First-principles data

[RPBE] C11b WSi2(110) / about 10 Å of melt-quenched TaN / C11b WSi2(110) junction, best of 3 small samples by total energy, bottom/middle/top order, close-packed rows ∥ close-packed rows (remark: the same calculation in r2SCAN missed its lab check; a learned potential made the glass): lowest unrelaxed work of separation among the cuts = 3.43 J/m2, relaxed separation work at the cut weakest under rigid separation = 2.71 J/m2, rigid work of separation (between the lower WSi2 and the TaN) = 3.91 J/m², rigid work of separation (between the TaN and the upper WSi2) = 3.43 J/m²
[r2SCAN+rVV10] wurtzite AlN with 8.33% B on the cation sublattice, (0001) thin film, +2% epitaxial strain, one Al₄₄B₄N₄₈ SQS supercell, lowest unconstrained path found for ferroelectric switching of 48 f.u.: V_TS per cation = 20.77 Å3, c/a at the transition state = 1.575, theoretical energy band gap (at the transition state) = 4.20 eV
[r2SCAN-D4/SMD//B3LYP-D4] the aqueous cleavage of the Si-Si bond of Si(SiH3)(CH3)(OH)-SiH3 (a cluster model of silicon with carbon) by water, 3 further explicit waters, in pure water, an alternative to the lowest path found, direct path with no adduct (remark: this method missed its lab check): largest free energy barrier at 25 °C measured from the reactants or any preceding minimum = 107.3 kJ/mol
[RPBE//rev-vdW-DF2] surface reaction SiF₃I_ads → SiF₃_ads + I_ads on tetragonal MoSi₂(110) terminated by both Mo and Si atoms (remark: not checked against measurements): reaction energy for separately adsorbed reactants and products = -1.33 eV
[r2SCAN+rVV10] amorphous porous organosilicate (SiCOH) with a 2:3 molar ratio of methyl groups to silicon (Si₂₇C₁₈O₄₅H₅₄ structural model), reaction Si-O + H2O → Si-OH + H-O of one molecule with one Si-O bond, representative site, bond length 1.63 Å, first shell of attacked Si: 3 O + 1 C, first shell of leaving O: 2 Si at 134° to the bond, product-state value (remark: the glass is a bond-switching model): net Bader charge of the silicon atom under attack = 3.15 e, net atomic charge of the leaving O from Bader analysis = -1.48 e, Bader charge on the O atom of the molecule = -1.48 e, Bader charge q(H) of the transferred atom = 0.68 e
[LAK on r2SCAN geometries] a-InGaZnO₄ (low density, 5.24 g/cc), Ga atom (bonded to 5 O at 1.84 to 2.21 Å), no defects, quench #1 (remark: such values missed their lab check; a learned potential made the glass): ⁷¹Ga quadrupole coupling C_Q (eQV_zz/h) = -17.3 MHz
[PBEsol ΔSCF on r2SCAN geometries] amorphous ZrO2 between TiN(001) electrodes with 5.2 more O per nm², Zr atom (bonded to 8 O at 2.09 to 2.67 Å; bonded to the added O; 3.7 Å into the amorphous ZrO2 from the electrode's outer plane) at interstitial O (1.9 Å into the amorphous ZrO2 from the electrode's outer plane) in a stack (remark: atoms' shifts narrowly missed their lab check; one small model of the interface; includes a wider rearrangement of the stack): Zr 3d BE shift vs. the same atom without the defect = 0.23 eV, initial-state contribution to the Zr 3d core-level shift relative to the same atom without the defect = 0.28 eV, core-hole screening contribution to the Zr 3d shift with respect to the same atom in the absence of the defect = -0.05 eV
[r2SCAN+rVV10] clean Cu(111), inhibitor layer of hexamethyldisilazane (bound by SiMe3(NHSiMe3) → Si2C6H18N* + ½ H2), 1.48 nm² surface unit cell, packing density 0.7 molecules/nm² (remark: this layer may not form): average length of the C–Cu bonds anchoring the molecules to the surface = 2.16 angstrom, average Bader charge on each molecule's largest adsorbed fragment = -0.32 e, inhibitor-induced change in the dipole moment of the cell, relative to the uninhibited surface, positive if its positive end points away from the surface = 0.77 e Å
[RPBE//rev-vdW-DF2] the reaction Al(N(CH3)2)3Br* → Al(N(CH3)2)2Br* + N(CH3)2* on Al/Sc-terminated Al3Sc(111): E_a from the adsorbed reactant = 0.68 eV
[r2SCAN+rVV10] HfF₄(100) with a single extra HfF₄ formula unit, reaction HfBr2* + F* + SiBr4(g) → HfBr3* + SiFBr3(g) at the added Hf atom (originally bonded to 6 F), 1.52 nm² surface cell (remark: not checked against measurements): energy of reaction for ligand uptake = -0.25 eV
[DLPNO-CCSD(T)/CBS//B3LYP-D4 plus ωB97M-V/SMD solvation] the aqueous reaction H2O2 + SiH(OH)(GeH3)2 → H2O + SiH(OH)(GeH3)(OGeH3), undissociated molecules at 1 mol/L in pure water, no explicit solvent (remark: checked against only a few measurements): reaction free energy at 25 °C = -461.8 kJ/mol
[ωB97M-V//ωB97X-D3(BJ)] the gas-phase dissociative electron attachment e⁻ + TeH(SiMe3) → TeH + SiMe3⁻ (remark: not checked against measurements): 0 K thermochemical threshold energy = 2.02 eV
[HSE06 on r2SCAN+rVV10 geometries] Ge-substituted Hf₀.₅Zr₀.₅O₂ (monoclinic, P21/c) with a Ge cation fraction of 6.25%, zero stress, one Hf₁₅Zr₁₅Ge₂O₆₄ special quasirandom structure (SQS) (remark: not checked against measurements): theoretical energy band gap (counting any defect levels) = 5.23 eV
[ωB97X-D3(BJ)] the transition state of the gas-phase reaction Ru(tmm)(CO)2 + Si(OH)(NH2)3 → RuH(OSi(NH2)3)(tmm)(CO)2, triplet path; second reactant: a molecular model of a silanol on nitride; surface modeled: silicon nitride; tmm: trimethylenemethane: abs(ν_imag) = 1069 cm-1, Ru–N distance for the extra bond between the two reactants = 2.19 angstrom, Mayer bond order of the additional Ru–N bond between the two reactants = 0.37, total Hirshfeld charge of the reactant 1 fragment = 0.04 e, α minus β electron population on the first reactant's atoms = 1.53
[ωB97M-V/SMD//B3LYP-D4 with 12 explicit outer waters plus a DLPNO-CCSD(T) correction found without them] dissociation of protonated C₆H₉NO₆ in water (C₆H₁₀NO₆⁺ ⇌ C₆H₉NO₆ + H⁺), ligand, in any protonation state: nitrilotriacetate (remark: the method's mean absolute error on like measurements is 1.0 log units; a structure keeps a stray imaginary mode): −log₁₀ K_a (T = 25 °C) = 1.6
[scalar-relativistic PBE0] isolated neutral Ca–Ni atom pair, head-on approach along the lowest potential curve found, at the stated c.m. energy (remark: not checked against measurements): minimum interatomic separation R_min in a collision at 1 eV = 1.640 angstrom, minimum interatomic separation R_min in a collision at 3 eV = 1.520 angstrom, minimum interatomic separation R_min in a collision at 10 eV = 1.339 angstrom, minimum interatomic separation R_min in a collision at 30 eV = 1.143 angstrom, minimum interatomic separation R_min in a collision at 100 eV = 0.902 angstrom, minimum interatomic separation R_min in a collision at 300 eV = 0.697 angstrom
[r2SCAN+rVV10] bare Ru(0001), reaction Hf(NMe2)4 → C8H23HfN4* + H* (by C-H scission; Hf(NMe2)4 = tetrakis(dimethylamido)hafnium) at a full inhibitor layer of ethanol (bound by EtOH → C2H5O* + ½ H2; 5.7 per nm²), less one molecule per cell,, 1.57 nm² cell (remark: an unconfirmed saddle; the inhibitors move aside, over an unknown barrier): atoms-in-molecules (AIM) charge of the reacting C atom at the transition state = 0.28 e, atoms-in-molecules (AIM) charge of the reacting H atom at the transition state = -0.11 e
[r²SCAN] a Si dangling bond (backed by two Si and one O) near the interface of SiO2 on Si(001), 1.2 Å into the Si from interface 1, total charge 0, reaction: Si• + H2O → Si-OH + H (remark: one path at one site in one model; the released atom ends up bonded, not free; an end point may not be fully relaxed; not checked against measurements): final-state energy, E_FS, with the bare neutral dangling bond and H₂O in the gas phase as the energy zero = -1.07 eV
[ωB97M(2)//PBE0-D3(BJ)] gas-phase reaction Nb(OiPr)5 + H2O → Nb(OH)(OiPr)4 + iPrOH (remark: not checked against measurements): enthalpy of reaction at 298 K = 12.8 kJ/mol
[RPBE ΔSCF on r2SCAN+rVV10 geometries] 0.25 ML O(fcc)/Ir(111)-(2×2), N atom (bonded to H and 2 C, and to Ir of the surface) of intact adsorbed HNMe2, surface coverage 0.98 nm⁻² (remark: not checked against measurements): core-level N 1s binding-energy shift (relative to N bonded to H and 2 C in gaseous HNMe2, after adding the adsorbate-free surface's work function) = 0.53 eV
[r2SCAN-D4//ωB97X-D3(BJ)] gaseous FeOF, name: fluorooxoiron (remark: not checked against measurements): VDE (anion) = 2.35 eV
[r2SCAN+rVV10] P21/c HfO₂ with 3.12% of the cations replaced by Ba, charge-balanced by O vacancies at 1.56% site concentration, Hf₃₁BaO₆₃ SQS supercell, one configuration, matched to the polar phase's (001) plane at 0% biaxial strain, own lowest-energy orientation (remark: not checked against measurements): shortest pseudocubic lattice parameter = 5.019 angstrom, median of the three pseudocubic lattice parameters = 5.253 angstrom, largest pseudocubic lattice parameter = 5.254 angstrom
[optB86b-vdW on r2SCAN geometries] RuAl in Pm-3m, Mn diffusion by exchange with a vacancy, on the Ru sublattice, in a pair with one Ru vacancy (remark: not checked against measurements): binding energy of the solute–vacancy pair (positive values mean binding) = 0.05 eV
[harmonic transition-state theory on optB88-vdW//rev-vdW-DF2] the reaction cyclo[BBB]* → BBB* on Mo(321) (remark: the same calculation in rev-vdW-DF2 missed its lab check on barriers): base-10 logarithm of the forward reaction rate constant in s⁻¹ at 200 °C = 11.3, base-10 logarithm of the forward reaction rate constant in s⁻¹ at 300 °C = 11.6, base-10 logarithm of the forward reaction rate constant in s⁻¹ at 400 °C = 11.9, log10 of the reverse rate constant in s⁻¹ at 300 °C = 9.3
[HSE06-D3//r2SCAN+rVV10] AlMe3 adsorbed on hydroxylated anatase TiO2(001), with 4.7 terminal OH per nm², coverage 0.78 per nm², reacted: split into AlCH3 (on O) and C2H6 (unbound), 2 Al-C bonds opened and 1 C-C bond formed (remark: not checked against measurements; electrons probably enter the slab's conduction band, so it's sensitive to the cell and method; the real surface's reconstruction is left out; counts from the monomer, though the vapour can be largely dimers; other products may be lower): reactive adsorption energy from the gas (negative if exothermic) = -2.04 eV
[HSE] +2 charge state of the peroxide created when holes self-trap in amorphous 1:2:1 In-Ga-Zn oxide, on atoms within a few Å of an O site at the top of the valence band, originally bonded to Ga at 1.78 Å, Zn at 1.96 Å, In at 2.02 Å, Fermi level at the conduction band minimum, against the perfect film (remark: a learned potential made the glass; not checked against measurements, and a related check on crystals missed; one site in one model; includes a lasting rearrangement of the glass): energy of formation for charge state +2 = 3.38 eV
[HISS] Ge-I, Ti interstitial (Tiᵢ), spin state with total moment 2 μB for defect charge +2 and 3 μB for defect charge +1 (remark: from an extrapolated curve; such barriers missed their lab check, and real ones can be far lower): classical h⁺ capture barrier (CCD curve crossing, q_initial = +1) = 0.39 eV
[a collision-limit estimate on r2SCAN-D4//PBE0-D3(BJ)] gas-phase reaction Bi(NiPr2)3 → Bi(NiPr2)2 + NiPr2 (remark: not checked against measurements): upper-bound log10 k(p→∞) at 200 °C, with k in s⁻¹ = 7.4, upper-bound log10 k(p→∞) at 300 °C, with k in s⁻¹ = 9.9, upper-bound log10 k(p→∞) at 400 °C, with k in s⁻¹ = 11.6
[transition-state theory on ωB97M-V//r2SCAN+rVV10] a-SiO₂ with a surface OH coverage of 4.1 per nm², reaction Ru(dmbd)(CO)3 → Ru(dmbd)(CO)2* + CO (Ru(dmbd)(CO)3 = tricarbonyl(2,3-dimethylbutadiene)ruthenium) at a full inhibitor layer of (dimethylamino)trimethylsilane (bound by SiMe3(NMe2) + H* → SiC3H9* + C2H7N; 2.8 per nm²), less one molecule per cell,, 1.45 nm² supercell, gas pressure 10 Pa (remark: not checked against measurements; a spectator ligand has slipped on or left its metal; from a constrained structure, not a true saddle; one patch of a glass that a learned potential made; the constraint may raise the top; the slab has a lower form; the true top may be higher; with estimated vibrations): log10 of the net rate per site in s⁻¹ at 150 °C, for this reaction in the absence of competing ones = -27.9, log10 of the net rate per site in s⁻¹ at 250 °C, for this reaction in the absence of competing ones = -23.2, log10 of the net rate per site in s⁻¹ at 350 °C, for this reaction in the absence of competing ones = -20.0
[HSE06 on r2SCAN geometries] amorphous Ga-Zn mixed oxide with a molar Ga-to-Zn ratio of 5:1, Ga atom (neighbours O at 1.87, 1.91, 2.01 and 2.17 Å; nearest metal Ga at 2.73 Å; 1.85 Å from the defect) with the most spin in its sphere at an O vacancy holding one H (charge 0; as H on metal; the missing O was bonded to 3 Ga and 1 Zn; nearest metals Ga at 1.6 Å, Ga at 1.9 Å, Ga at 2.3 Å, Zn at 2.7 Å and Ga at 3.4 Å) (remark: not checked against measurements; a learned potential made the glass; this method's Ga and In couplings were 30 to 70% too small in two measured radicals; the isotropic part lacks core polarization; this form is never the stable one in HSE06): isotropic hyperfine parameter for ⁶⁹Ga = 2149 MHz, ⁶⁹Ga principal hyperfine coupling (smallest in magnitude) = 2081 MHz, ⁶⁹Ga hyperfine principal value (intermediate in magnitude) = 2084 MHz, largest-magnitude principal component of the gallium-69 hyperfine interaction = 2282 MHz
[r²SCAN] polar orthorhombic ZrO₂ (space group Pca2_1) with 6.25% of the cations replaced by Al and 3.12% of the anions replaced by F, zero stress, one Zr₃₀Al₂O₆₂F₂ special quasirandom structure (SQS): average clamped static dielectric constant = 26.1, ε_a at fixed strain (static, long axis) = 20.8, κ along b (static, fixed strain) = 28.0, ε_33^S (static, polar axis c) = 29.5
[ωB97M-V//ωB97X-D3(BJ)] gaseous La(iPr-fmd)2, name: bis(N,N'-diisopropylformamidinato)lanthanum (remark: not checked against measurements): vertical ionization potential = 4.10 eV, adiabatic ionization energy (AIE) = 3.91 eV, electron affinity E(optimized neutral) − E(optimized anion) = 0.18 eV, VDE (anion) = 0.27 eV